Calculated properties

r2SCAN+rVV10 run on SnF4(001), ligand transfer F* + SiCl3(CH3) → Cl* + SiFCl2(CH3), which hands Cl to a top Sn atom (originally bonded to 6 F), 1.65 nm² cell finished: Bader atomic charge of the reacting tin atom in the transition-state structure = 2.76 e, Bader atomic charge of the reacting fluorine atom in the transition-state structure = -0.81 e, Bader atomic charge of the reacting silicon atom in the transition-state structure = 2.97 e, Bader atomic charge of the reacting chlorine atom in the transition-state structure = -0.56 e